Computed values

Cu2ScBaGe2 (P-3m1) by HSE06 (remark: doubtful: it includes the strain energy of another functional's geometry) → heat of formation -0.6 eV/atom
Zn2Y3Sr (P4/mmm) by revTPSS (remark: doubtful: it includes the strain energy of another functional's geometry) → heat of formation -0.1 eV/atom